DFT results

Crystal	Case	Functional	Remark	EB(Al 2p3/2) − EB(substrate Al 2p3/2) [eV]
amorphous Al2O3 surface with OH at an areal density of 7.2 nm⁻²	surface Al atom (bonded to 5 O, and to O of the adsorbate; 2.0 Å below the adsorbate-free surface's top heavy atom) beside intact adsorbed RuCpEt(CO)2, θ = 0.90 nm⁻²	PBEsol ΔSCF on r²SCAN+rVV10 geometries	its lab check passed, but had no case like this; one small patch, and a learned potential made the glass; the surface is metastable, as it has a lower form	0.79